GGA-PBEsol run on Fe5Si in P-3m1, #164 finished: lattice constant a = 3.925 Å, lattice constant c = 4.813 Å
r2SCAN+SOC run on ScAl2 in P63/mmc, Ta substituting for Sc, 1 in 12 finished: substitution energy = 1.00 eV
HSE run on n = 2 Ruddlesden–Popper Sr3Ti2O7, Ir substituting for Sr (9-fold site), substitution level 1/12 finished: substitution energy = 8.07 eV
HSE03 run on LaRu2B2 in Fddd, (010) surface, 4.5 Å film finished: calculated band gap = 0.00 eV
GGA-PBEsol run on SmTl in Pm-3m finished: energy of formation = -0.47 eV/atom
HSEsol+SOC run on HfO2 in Pbcn, #60, (001) slab, 10.4 Å slab finished: ionization energy = 7.64 eV
HSE run on Ta2Mo in I4/mmm, #139, (110) slab, 9.1 Å slab finished: calculated band gap = 0.00 eV
PET-OMat-S (machine-learned potential) run on CuInBrI3 in P1, #1, Al substituting for In, substitution level 1/5 finished: substitution energy = -0.76 eV
LDA run on Sc2AsO in R-3m, #166, Ga substituting for As, substitution level 1/7 finished: density of states within about 0.4 eV of the Fermi level = 0.470 states/eV per atom
GGA-PBEsol run on HfNi4Al3 in R-3m, #166, Zn substituting for Al (8-fold site), substitution level 1/12 finished: substitution energy = 0.82 eV
PET-OMAD-S (machine-learned potential) run on YRh2B2C in I4/mmm, #139, (100) slab, 3.7 Å slab finished: surface energy = 1.91 J/m2
EAM (force field) run on TiCoAgAl in P4mm, #99 (remark: doubtful: it relaxed to a cell whose proportions differ from the given one's by over 8%) finished: shear modulus (Hill average) = 37.23 GPa, Young's modulus (Hill average) = 100.2 GPa, elastic constant C11 = 181.8 GPa, elastic constant C12 = 62.21 GPa, elastic constant C13 = 92.27 GPa, elastic constant C33 = 122.7 GPa